Computed values

the reaction AlH3(N(CH3)3)* → AlH3* + N(CH3)3* on Al-terminated RuAl(100) precovered with 3.1 (Cp) per nm², 1.61 nm² cell by harmonic transition-state theory on rev-vdW-DF2 (remark: this method missed its lab check on clean surfaces' barriers; no saddle, and the path may rise further; may be too fast, as any rise to the separated fragments isn't counted) => lg(k$_{fwd}$/s⁻¹) at 200 °C 6.4, lg(k$_{fwd}$/s⁻¹) at 300 °C 7.8, lg(k$_{fwd}$/s⁻¹) at 400 °C 8.8, log10 of the reactive sticking coefficient at 300 °C, neglecting site blocking by the layer -1.2
cyclo[CCCH$_2$CH$_2$CCCHCH]_ads → cyclo[CCCH$_2$CHCCCHCH]_ads + H_ads at the iridium (100) surface by harmonic transition-state theory on RPBE//rev-vdW-DF2 => lg(k$_{fwd}$/s⁻¹) at 200 °C 3.3, lg(k$_{fwd}$/s⁻¹) at 300 °C 5.0, lg(k$_{fwd}$/s⁻¹) at 400 °C 6.2, lg(k$_{rev}$/s⁻¹) at 300 °C, site-normalised, unit coverages 4.3
the reaction N2O* → N2* + O* on Rh(111) precovered with 9.9 CO per nm², 1.01 nm² cell by harmonic transition-state theory on rev-vdW-DF2 (remark: this method missed its lab check on clean surfaces' barriers; the saddle is mainly another motion than the bond's breaking) => lg(k$_{fwd}$/s⁻¹) at 200 °C 2.8, lg(k$_{fwd}$/s⁻¹) at 300 °C 4.4, lg(k$_{fwd}$/s⁻¹) at 400 °C 5.6, lg(k$_{rev}$/s⁻¹) at 300 °C, site-normalised, unit coverages -10.5, log10 of the reactive sticking coefficient at 300 °C, neglecting site blocking by the layer -6.8
the reaction SiClCH2CHCH2* → SiCH2CHCH2* + Cl* on Co/Si-terminated CoSi2(110) by harmonic transition-state theory on RPBE//rev-vdW-DF2 (remark: the surface itself rearranges) => lg(k$_{fwd}$/s⁻¹) at 200 °C 7.2, lg(k$_{fwd}$/s⁻¹) at 300 °C 8.4, lg(k$_{fwd}$/s⁻¹) at 400 °C 9.2
SiH$_2$I$_2$(ads) → SiH$_2$I(ads) + I(ads) on Si-terminated tetragonal MoSi$_2$(112), C$_6$H$_6$-precovered at 1.8 nm⁻², 1.65 nm² surface supercell by harmonic transition-state theory on r2SCAN+rVV10//rev-vdW-DF2 (remark: the same calculation in rev-vdW-DF2 missed its lab check on clean surfaces' barriers) => lg(k$_{fwd}$/s⁻¹) at 200 °C 7.9, lg(k$_{fwd}$/s⁻¹) at 300 °C 8.7, lg(k$_{fwd}$/s⁻¹) at 400 °C 9.2, log10 of the reactive sticking coefficient at 300 °C, neglecting site blocking by the layer -2.3
reaction Me-amd* → CH3NC(CH3)NCH2* + H* on Sc/Si-terminated ScSi(010) (axes c < a < b), Me-amd: N,N'-dimethylacetamidinate by harmonic transition-state theory on optB88-vdW//rev-vdW-DF2 (remark: the same calculation in rev-vdW-DF2 missed its lab check on barriers) => lg(k$_{fwd}$/s⁻¹) at 200 °C -0.7, lg(k$_{fwd}$/s⁻¹) at 300 °C 1.7, lg(k$_{fwd}$/s⁻¹) at 400 °C 3.4, lg(k$_{rev}$/s⁻¹) at 300 °C, site-normalised, unit coverages 4.4
SiHCl$_3$* → SiHCl$_2$* + Cl* on Si-terminated C54-TiSi$_2$(111) with 5.9 I/nm² preadsorbed, 1.36 nm² surface supercell by harmonic transition-state theory on rev-vdW-DF2 (remark: this method missed its lab check on clean surfaces' barriers; the layer has a lower arrangement that the search missed; the surface itself rearranges; only an estimate, as no saddle converged) => lg(k$_{fwd}$/s⁻¹) at 200 °C -6.5, lg(k$_{fwd}$/s⁻¹) at 300 °C -3.4, lg(k$_{fwd}$/s⁻¹) at 400 °C -1.2, log10 of the reactive sticking coefficient at 300 °C, neglecting site blocking by the layer -16.4
the reaction Ru(dmpd)2* → Ru(CH3C(CH2)CHC(CH2)CH2)(dmpd)* + H* on Ru(10-15) precovered with 1.2 dmpd per nm², 1.69 nm² cell, dmpd: 2,4-dimethylpentadienyl by harmonic transition-state theory on rev-vdW-DF2 (remark: this method missed its lab check on clean surfaces' barriers; an adsorbed state may be short-lived; may be too fast, as any rise to the separated fragments isn't counted) => lg(k$_{fwd}$/s⁻¹) at 200 °C 10.8, lg(k$_{fwd}$/s⁻¹) at 300 °C 11.1, lg(k$_{fwd}$/s⁻¹) at 400 °C 11.3
dissociation of HF* into F* and H* on the Al-terminated ZrAl$_3$(110) surface of the D0₂₃ phase by harmonic transition-state theory on optB88-vdW//rev-vdW-DF2 (remark: the same calculation in rev-vdW-DF2 missed its lab check on barriers) => lg(k$_{fwd}$/s⁻¹) at 200 °C 12.5, lg(k$_{fwd}$/s⁻¹) at 300 °C 12.5, lg(k$_{fwd}$/s⁻¹) at 400 °C 12.4, lg(k$_{rev}$/s⁻¹) at 300 °C, site-normalised, unit coverages -4.3, log10 of the reactive sticking probability at 300 °C -0.1
the reaction HI* → H* + I* on Si-terminated NiSi2(111) precovered with 6.9 I per nm², 1.15 nm² cell by harmonic transition-state theory on RPBE//rev-vdW-DF2 (remark: an adsorbed state may be short-lived; the reactant is unbound in this method, so this means little) => lg(k$_{fwd}$/s⁻¹) at 200 °C 4.4, lg(k$_{fwd}$/s⁻¹) at 300 °C 5.8, lg(k$_{fwd}$/s⁻¹) at 400 °C 6.8
elementary step H$_2$O* → OH* + H* over Mo(110) in the presence of 1.7 adsorbed PhEt molecules per nm², 1.75 nm² cell, PhEt: ethylbenzene by harmonic transition-state theory on rev-vdW-DF2 (remark: this method missed its lab check on clean surfaces' barriers; the search may have missed a lower arrangement of the layer) => lg(k$_{fwd}$/s⁻¹) at 200 °C 9.2, lg(k$_{fwd}$/s⁻¹) at 300 °C 9.8, lg(k$_{fwd}$/s⁻¹) at 400 °C 10.2, lg(k$_{rev}$/s⁻¹) at 300 °C, site-normalised, unit coverages -2.2
the reaction CH3N* → CH3* + N* on Al/Cu-terminated θ-CuAl2(101) by harmonic transition-state theory on rev-vdW-DF2 (remark: this method missed its lab check on barriers) => lg(k$_{fwd}$/s⁻¹) at 200 °C -6.1, lg(k$_{fwd}$/s⁻¹) at 300 °C -2.6, lg(k$_{fwd}$/s⁻¹) at 400 °C -0.2